{"formula": "TlMgAlI2Br4", "sg": "C2", "xc": "DFT (LDA)", "ΔH_f [eV atom⁻¹]": -1.56}
{"formula": "Zn2CoSn", "sg": "P6_3/mmc", "xc": "DFT-PBEsol", "ΔH_f [eV atom⁻¹]": -0.02}